DFT results

At the GGA-PBEsol level, purple plague (AuAl2) (Fm-3m) shows a density of states within about 0.2 eV of the Fermi level of 0.303 states/eV per atom, a mean Fermi velocity of 10.88 10⁵ m/s, a shear modulus (Hill average) of 42.00 GPa, a Young's modulus (Hill average) of 112.4 GPa, an elastic constant C11 of 154.9 GPa and an elastic constant C12 of 95.95 GPa.
At the revTPSS level, AuAgZn2 (Fm-3m) shows a density of states within about 0.2 eV of the Fermi level of 0.230 states/eV per atom and a mean Fermi velocity of 14.48 10⁵ m/s.
According to GGA-PBE, Ti3MoCo2 (Fmm2, orthorhombic) (+3% uniaxial strain along [100], other dimensions held) has a density of states within about 0.2 eV of the Fermi level of 1.308 states/eV per atom, an energy relative to the unstrained cell of 9.408 meV/atom and a uniaxial stress, positive in tension of 7.428 GPa.
According to DFT-LDA, Hg2PbP2 (P-4m2, tetragonal) has a density of states within about 0.2 eV of the Fermi level of 0.481 states/eV per atom, a shear modulus (Hill average) of 20.38 GPa, a Young's modulus (Hill average) of 56.37 GPa, an elastic constant C11 of 109.9 GPa, an elastic constant C12 of 71.21 GPa and an elastic constant C13 of 58.79 GPa.
According to PW91+U, Li2LaIn (Fm-3m, cubic) has a density of states within about 0.2 eV of the Fermi level of 0.288 states/eV per atom and a mean Fermi velocity of 3.745 10⁵ m/s.
According to AM05, InTe-II (at 2 GPa) has a density of states within about 0.2 eV of the Fermi level of 0.435 states/eV per atom.
At the GGA-PBE level, TaN (P63/mmc, hexagonal) shows a density of states within about 0.2 eV of the Fermi level of 0.225 states/eV per atom.
At the r2SCAN+rVV10 level, Ni6As2P (P-6, hexagonal) (+0.75% biaxial strain in the (0001) plane) (remark: doubtful: the k-mesh, or the interpolation on it, may be too coarse) shows a density of states within about 0.2 eV of the Fermi level of 0.607 states/eV per atom.
According to GGA-PBE, W4MnFeB4 (P4/m, tetragonal) has a density of states within about 0.2 eV of the Fermi level of 0.415 states/eV per atom, a spin polarisation near the Fermi level of -19.43 % and a largest spin moment on one atom of 1.820 μB.
At the LDA (VWN) level, AgSb2Au (Cmmm) shows a density of states within about 0.2 eV of the Fermi level of 0.388 states/eV per atom and a mean Fermi velocity of 12.08 10⁵ m/s.
According to GGA-PBEsol, NbP (Fm-3m, cubic) has a density of states within about 0.2 eV of the Fermi level of 0.718 states/eV per atom and an energy relative to the I41md structure of 415.4 meV/atom.
According to rev-vdW-DF2, NbSnSe2Te2 (P2/m, monoclinic) has a density of states within about 0.2 eV of the Fermi level of 0.479 states/eV per atom.
According to rev-vdW-DF2, InBNP (P3m1, trigonal) has a density of states within about 0.2 eV of the Fermi level of 0.353 states/eV per atom.
At the LAK level, GaAlCO (P3m1, trigonal) (+3.6% uniaxial strain along [0001]) shows a density of states within about 0.2 eV of the Fermi level of 0.054 states/eV per atom.
At the DFT-LDA level, NbMo2CrN4 (P2/m, monoclinic) (-1.5% biaxial strain in the (100) plane) shows a density of states within about 0.2 eV of the Fermi level of 0.549 states/eV per atom and a largest spin moment on one atom of 0.000 μB.
According to GGA-PBEsol, CaInGe (P-62m) (remark: doubtful) has a density of states within about 0.2 eV of the Fermi level of 0.333 states/eV per atom.
According to AM05, ordered W0.5Mo0.5N (P-3m1, trigonal) has a density of states within about 0.2 eV of the Fermi level of 0.428 states/eV per atom and a mean Fermi velocity of 7.565 10⁵ m/s.
According to GGA-PBEsol, Hf4ZrCN4 (Imm2, orthorhombic) has a density of states within about 0.2 eV of the Fermi level of 0.281 states/eV per atom.
According to GGA-PBE, NiPt3Si4 (Pm, monoclinic) (+1.2% biaxial strain in the (001) plane) has a density of states within about 0.2 eV of the Fermi level of 0.271 states/eV per atom, an energy relative to the unstrained cell of 3.167 meV/atom and a mean in-plane stress, positive in tension of 2.949 GPa.
According to DFT-LDA, NbAg (Cmmm, orthorhombic) (on the lattice of MoAg) has a density of states within about 0.2 eV of the Fermi level of 0.692 states/eV per atom.
According to RPBE, InBPAs (P3m1, trigonal) has a density of states within about 0.2 eV of the Fermi level of 0.050 states/eV per atom.
At the rVV10 level, GaAlNSb (R3m, rhombohedral) shows a density of states within about 0.2 eV of the Fermi level of 0.254 states/eV per atom.
According to GGA-PBEsol, MnP-type NiGe (+3% shear strain between [001] and [100]) has a density of states within about 0.2 eV of the Fermi level of 0.301 states/eV per atom, an energy relative to the unstrained cell of 4.400 meV/atom and a shear stress of 3.531 GPa.
According to r²SCAN, RbNbF3 (Pm-3m, cubic) has a density of states within about 0.2 eV of the Fermi level of 1.216 states/eV per atom.
According to PW91, body-centered cubic W (+0.75% biaxial strain in the (110) plane) has a density of states within about 0.2 eV of the Fermi level of 0.471 states/eV per atom, a mean Fermi velocity of 7.930 10⁵ m/s, an energy relative to the unstrained cell of 2.582 meV/atom and a mean in-plane stress, positive in tension of 3.587 GPa.
At the GGA-PBEsol level, MnP-type NiSi (-3% biaxial strain in the (010) plane) (remark: doubtful: the k-mesh, or the interpolation on it, may be too coarse) shows a density of states within about 0.2 eV of the Fermi level of 0.232 states/eV per atom.
According to GGA-PBEsol, LiAg3 (I4/mmm) (+1% biaxial strain in the (001) plane) has a density of states within about 0.2 eV of the Fermi level of 0.290 states/eV per atom, a mean Fermi velocity of 10.81 10⁵ m/s, an energy relative to the unstrained cell of 0.836 meV/atom and a mean in-plane stress, positive in tension of 0.750 GPa.
According to GGA-PBEsol, Ag2Li3F5 (I4/mmm, tetragonal) (at 4.5 GPa) (remark: doubtful) has a density of states within about 0.2 eV of the Fermi level of 0.225 states/eV per atom.
According to PBE+rVV10L, TaAl (P4/mmm, tetragonal) (remark: doubtful) has a density of states within about 0.2 eV of the Fermi level of 0.376 states/eV per atom.
At the MS2 level, Cr3B4 (Immm, orthorhombic) (+4.5% biaxial strain in the (100) plane) shows a density of states within about 0.2 eV of the Fermi level of 0.606 states/eV per atom, an energy relative to the unstrained cell of 66.69 meV/atom and a mean in-plane stress, positive in tension of 28.50 GPa.
At the GGA-PBE level, FeCoB2 (Pmn21, orthorhombic) shows a density of states within about 0.2 eV of the Fermi level of 0.603 states/eV per atom, a spin polarisation near the Fermi level of -66.17 % and a largest spin moment on one atom of 1.253 μB.
At the AM05 level, SrAg2ZrSn2 (R3m) (+1.6% biaxial strain in the (0001) plane) shows a density of states within about 0.2 eV of the Fermi level of 0.192 states/eV per atom, an energy relative to the unstrained cell of 4.934 meV/atom and a mean in-plane stress, positive in tension of 1.875 GPa.